Calculated properties

At the DD-PBE0 on HSE06 geometries level, B on C's site next to Cl on C's site in 4H-SiC (P63mc) (4H polytype, charge -1, spin 1/2, on the hexagonal site of C and the quasi-cubic site of C, about C1 symmetry, nucleus: C with 4 Si at 1.83 to 1.90 Å, 1.83 Å from the atom with the most spin) shows an isotropic ¹³C hyperfine coupling constant of 24.2 MHz, a b(¹³C) (where A∥ = a + 2b) of 2.42 MHz and a net spin within the atom's Voronoi cell of 0.034 electrons. At the r²SCAN on HSE06 geometries level, Cr on C's site in C (Fd-3m) (charge -1, spin 1/2, about D2d symmetry, nucleus: C with 4 C at 1.54 to 1.56 Å, 2.96 Å from the atom with the most spin, mean of 4 alike) (remark: in a test radical the isotropic part was over 25% off the all-electron value) shows an isotropic ¹³C hyperfine coupling constant of 0.31 MHz and a b(¹³C) (where A∥ = a + 2b) of 0.87 MHz.